Simulation summary

- Si at the Σ3 (112)[1-10] symmetric tilt grain boundary in bcc W, one solute atom per 0.74 nm²: r²SCAN (remark: not checked against measurements) free-surface segregation energy, ΔE_seg^FS, relative to substitutional solute in bulk W, for the lowest-energy site on either fracture surface (negative = segregation favored) -2.21 eV